compound; space group; theory; mean atomic volume [Å^3/atom]
Sc4Si2N; Immm; r2SCAN meta-GGA; 17.3
Gd3Ru2In4; P-6; r2SCAN meta-GGA; 22.8